amorphous Si3N4 with 4.3 NH2 and 4.3 NH per nm², pyridine adsorbed, 1.16 nm² cell
functional: transition-state theory on r2SCAN+rVV10
remark: not checked against measurements; one patch of a glass that a learned potential made; the slab has a lower form
Arrhenius Ea for molecular desorption at 250 °C: 0.56 eV
log10(A_des / s⁻¹) for molecular desorption at 250 °C: 17.0
log10 of the first-order rate constant for molecular desorption in s⁻¹ at 150 °C: 10.3
log10 of the first-order rate constant for molecular desorption in s⁻¹ at 250 °C: 11.6
log10 of the first-order rate constant for molecular desorption in s⁻¹ at 350 °C: 12.4
log10 of the first-order rate constant for molecular desorption in s⁻¹ at 450 °C: 13.0

bare Ru(0001), MoO2Cl2 adsorbed on a full inhibitor layer of acetic acid (bound by AcOH → C2H3O2* + ½ H2; 7.6 per nm²), less one molecule per cell,, 1.57 nm² cell
functional: transition-state theory on optB88-vdW//r2SCAN+rVV10
remark: not checked against measurements; the adsorbed precursor is ionized, so this holds only at about one per cell; with estimated vibrations
Arrhenius Ea for molecular desorption at 400 °C: 0.62 eV
log10 of the first-order rate constant for molecular desorption in s⁻¹ at 250 °C: 10.4
log10 of the first-order rate constant for molecular desorption in s⁻¹ at 400 °C: 11.8
log10 of the first-order rate constant for molecular desorption in s⁻¹ at 550 °C: 12.6

bare Mo(110), MoOCl4 adsorbed on a full inhibitor layer of acetylacetone (enol) (bound by Hacac → C5H7O2* + ½ H2; 3.3 per nm²), less one molecule per cell,, 1.54 nm² cell
functional: transition-state theory on r2SCAN+rVV10
remark: not checked against measurements; with estimated vibrations
Arrhenius Ea for molecular desorption at 400 °C: 4.25 eV
log10(A_des / s⁻¹) for molecular desorption at 400 °C: 17.6
log10 of the first-order rate constant for molecular desorption in s⁻¹ at 250 °C: -23.4
log10 of the first-order rate constant for molecular desorption in s⁻¹ at 400 °C: -14.3
log10 of the first-order rate constant for molecular desorption in s⁻¹ at 550 °C: -8.5

amorphous TiO2 with 4.1 OH per nm², bis(ethylcyclopentadienyl)ruthenium adsorbed on a full inhibitor layer of aniline (bound by aniline + OH* → C6H6N* + H2O; 2.7 per nm²), 1.46 nm² cell
functional: transition-state theory on r2SCAN+rVV10
remark: not checked against measurements; one patch of a glass that a learned potential made; with estimated vibrations
Arrhenius Ea for molecular desorption at 250 °C: 0.99 eV
log10(A_des / s⁻¹) for molecular desorption at 250 °C: 18.2
log10 of the first-order rate constant for molecular desorption in s⁻¹ at 150 °C: 6.5
log10 of the first-order rate constant for molecular desorption in s⁻¹ at 250 °C: 8.7
log10 of the first-order rate constant for molecular desorption in s⁻¹ at 350 °C: 10.3

amorphous SiO2 with 4.1 OH per nm², tetrakis(ethylmethylamido)hafnium adsorbed on a full inhibitor layer of butylphosphonic acid (bound by BuPO3H2 + OH* → PC4H10O3* + H2O; 3.4 per nm²), 1.45 nm² cell
functional: transition-state theory on HSE06-D3(BJ)//r2SCAN+rVV10
remark: not checked against measurements; one patch of a glass that a learned potential made; the slab has a lower form; with estimated vibrations
Arrhenius Ea for molecular desorption at 250 °C: 0.90 eV
log10 of the first-order rate constant for molecular desorption in s⁻¹ at 150 °C: 9.7
log10 of the first-order rate constant for molecular desorption in s⁻¹ at 250 °C: 11.8

Cu2O(100) with 5.6 bridging OH/nm² (model of native copper oxide), tricarbonyl(1,3-cyclohexadiene)ruthenium adsorbed, 1.43 nm² cell
functional: transition-state theory on r2SCAN+rVV10
remark: not checked against measurements
Arrhenius Ea for molecular desorption at 250 °C: 0.68 eV
log10(A_des / s⁻¹) for molecular desorption at 250 °C: 17.7
log10 of the first-order rate constant for molecular desorption in s⁻¹ at 150 °C: 9.6
log10 of the first-order rate constant for molecular desorption in s⁻¹ at 250 °C: 11.2
log10 of the first-order rate constant for molecular desorption in s⁻¹ at 350 °C: 12.2
log10 of the first-order rate constant for molecular desorption in s⁻¹ at 450 °C: 12.9

HfO2 (amorphous, bare surface), aniline adsorbed, 1.19 nm² cell
functional: transition-state theory on r2SCAN+rVV10
remark: one patch of a glass that a learned potential made
Arrhenius Ea for molecular desorption at 250 °C: 2.00 eV
log10(A_des / s⁻¹) for molecular desorption at 250 °C: 18.2
log10 of the first-order rate constant for molecular desorption in s⁻¹ at 150 °C: -5.7
log10 of the first-order rate constant for molecular desorption in s⁻¹ at 250 °C: -1.1
log10 of the first-order rate constant for molecular desorption in s⁻¹ at 350 °C: 1.9
log10 of the first-order rate constant for molecular desorption in s⁻¹ at 450 °C: 4.2

clean TiN(100) surface, MoCl5 adsorbed on a full inhibitor layer of pyrrole (bound by pyrrole → C4H4N* + ½ H2; 3.9 per nm²), less one molecule per cell,, 1.78 nm² cell
functional: transition-state theory on rev-vdW-DF2//r2SCAN+rVV10
remark: not checked against measurements; with estimated vibrations
Arrhenius Ea for molecular desorption at 400 °C: 2.01 eV
log10 of the first-order rate constant for molecular desorption in s⁻¹ at 250 °C: -0.2
log10 of the first-order rate constant for molecular desorption in s⁻¹ at 400 °C: 4.2
log10 of the first-order rate constant for molecular desorption in s⁻¹ at 550 °C: 6.9

bare Cu(111), HfI4 adsorbed, 0.88 nm² cell
functional: transition-state theory on r2SCAN+rVV10
Arrhenius Ea for molecular desorption at 250 °C: 2.72 eV
log10(A_des / s⁻¹) for molecular desorption at 250 °C: 17.4
log10 of the first-order rate constant for molecular desorption in s⁻¹ at 150 °C: -15.0
log10 of the first-order rate constant for molecular desorption in s⁻¹ at 250 °C: -8.8
log10 of the first-order rate constant for molecular desorption in s⁻¹ at 350 °C: -4.6
log10 of the first-order rate constant for molecular desorption in s⁻¹ at 450 °C: -1.6

clean (110) surface of tungsten, HfCl4 adsorbed on a full inhibitor layer of 1,3-diisopropylimidazol-2-ylidene (bound by IiPr → C9H15N2* + ½ H2; 1.3 per nm²), 1.48 nm² cell
functional: transition-state theory on optB88-vdW//r2SCAN+rVV10
remark: not checked against measurements; with estimated vibrations
Arrhenius Ea for molecular desorption at 250 °C: 2.09 eV
log10 of the first-order rate constant for molecular desorption in s⁻¹ at 150 °C: -6.6
log10 of the first-order rate constant for molecular desorption in s⁻¹ at 250 °C: -1.8
log10 of the first-order rate constant for molecular desorption in s⁻¹ at 350 °C: 1.4

amorphous RuO2 film on Ru(0001) bearing 3.8 OH/nm² (model of the native oxide on Ru), butanethiol adsorbed, 1.57 nm² cell
functional: transition-state theory on rev-vdW-DF2//r2SCAN+rVV10
remark: not checked against measurements; its electronic state is in doubt; one patch of a glass that a learned potential made
Arrhenius Ea for molecular desorption at 250 °C: 1.37 eV
log10 of the first-order rate constant for molecular desorption in s⁻¹ at 150 °C: 2.4
log10 of the first-order rate constant for molecular desorption in s⁻¹ at 250 °C: 5.5
log10 of the first-order rate constant for molecular desorption in s⁻¹ at 350 °C: 7.6
log10 of the first-order rate constant for molecular desorption in s⁻¹ at 450 °C: 9.1

a-Al2O3 (7.2 OH/nm²), Mo(C6H6)2 adsorbed on a full inhibitor layer of acetylacetone (enol) (bound by Hacac + OH* → C5H7O2* + H2O; 3.6 per nm²), less one molecule per cell,, 1.11 nm² cell
functional: transition-state theory on rev-vdW-DF2//r2SCAN+rVV10
remark: not checked against measurements; a structure isn't fully relaxed; one patch of a glass that a learned potential made; the slab has a lower form; with estimated vibrations
Arrhenius Ea for molecular desorption at 250 °C: 0.38 eV
log10 of the first-order rate constant for molecular desorption in s⁻¹ at 150 °C: 11.9
log10 of the first-order rate constant for molecular desorption in s⁻¹ at 250 °C: 12.8

hydroxylated m-ZrO2(-111) with 4.5 bridging OH/nm², MoO2Cl2 adsorbed on a full inhibitor layer of bis(dimethylamino)dimethylsilane (bound by SiMe2(NMe2)2 + H* → SiC4H12N* + C2H7N; 2.3 per nm²), less one molecule per cell,, 1.33 nm² cell
functional: transition-state theory on HSE06-D3(BJ)//r2SCAN+rVV10
remark: not checked against measurements; with estimated vibrations
Arrhenius Ea for molecular desorption at 400 °C: 2.94 eV
log10 of the first-order rate constant for molecular desorption in s⁻¹ at 250 °C: -9.7
log10 of the first-order rate constant for molecular desorption in s⁻¹ at 400 °C: -3.3
log10 of the first-order rate constant for molecular desorption in s⁻¹ at 550 °C: 0.7

bare Co(0001), WCl5 adsorbed, 0.84 nm² cell
functional: transition-state theory on r2SCAN+rVV10
remark: its electronic state is in doubt
Arrhenius Ea for molecular desorption at 250 °C: 4.06 eV
log10(A_des / s⁻¹) for molecular desorption at 250 °C: 18.0
log10 of the first-order rate constant for molecular desorption in s⁻¹ at 150 °C: -30.4
log10 of the first-order rate constant for molecular desorption in s⁻¹ at 250 °C: -21.1
log10 of the first-order rate constant for molecular desorption in s⁻¹ at 350 °C: -14.8
log10 of the first-order rate constant for molecular desorption in s⁻¹ at 450 °C: -10.3

bare C54-TiSi2(001), MoO2Cl2 adsorbed on a full inhibitor layer of (dimethylamino)trimethylsilane (bound by SiMe3(NMe2) → SiC3H9* + C2H6N*; 1.3 per nm²), 1.57 nm² cell
functional: transition-state theory on r2SCAN+rVV10
remark: not checked against measurements; the slab has a lower form; with estimated vibrations
Arrhenius Ea for molecular desorption at 400 °C: 4.83 eV
log10(A_des / s⁻¹) for molecular desorption at 400 °C: 19.2
log10 of the first-order rate constant for molecular desorption in s⁻¹ at 250 °C: -27.4
log10 of the first-order rate constant for molecular desorption in s⁻¹ at 400 °C: -17.0
log10 of the first-order rate constant for molecular desorption in s⁻¹ at 550 °C: -10.4

model native oxide of Mo: a-MoO3, 4.1 OH nm⁻², tetraisopropoxohafnium adsorbed, 1.46 nm² cell
functional: transition-state theory on r2SCAN+rVV10
remark: not checked against measurements; includes a rearrangement of the surface; one patch of a glass that a learned potential made
Arrhenius Ea for molecular desorption at 250 °C: 1.89 eV
log10(A_des / s⁻¹) for molecular desorption at 250 °C: 21.7
log10 of the first-order rate constant for molecular desorption in s⁻¹ at 150 °C: -0.7
log10 of the first-order rate constant for molecular desorption in s⁻¹ at 250 °C: 3.6
log10 of the first-order rate constant for molecular desorption in s⁻¹ at 350 °C: 6.5
log10 of the first-order rate constant for molecular desorption in s⁻¹ at 450 °C: 8.5

(3 NH2 + 1 NH3) per 4 top Al atoms on AlN(0001), butylphosphonic acid adsorbed, 1.00 nm² cell
functional: transition-state theory on ωB97M-V//r2SCAN+rVV10
remark: not checked against measurements; the polar slab has an unscreened field
Arrhenius Ea for molecular desorption at 250 °C: 0.95 eV
log10 of the first-order rate constant for molecular desorption in s⁻¹ at 150 °C: 8.7
log10 of the first-order rate constant for molecular desorption in s⁻¹ at 250 °C: 10.9
log10 of the first-order rate constant for molecular desorption in s⁻¹ at 350 °C: 12.4

H/Si(100)-(2×1) at one H per dimer atom, MoCl5 adsorbed on a full inhibitor layer of butylphosphonic acid (bound by BuPO3H2 + H* → PC4H10O3* + H2; 5.1 per nm²), 1.18 nm² cell
functional: transition-state theory on r2SCAN+rVV10
remark: not checked against measurements; with estimated vibrations
Arrhenius Ea for molecular desorption at 400 °C: 0.60 eV
log10(A_des / s⁻¹) for molecular desorption at 400 °C: 16.5
log10 of the first-order rate constant for molecular desorption in s⁻¹ at 250 °C: 10.7
log10 of the first-order rate constant for molecular desorption in s⁻¹ at 400 °C: 12.1
log10 of the first-order rate constant for molecular desorption in s⁻¹ at 550 °C: 12.9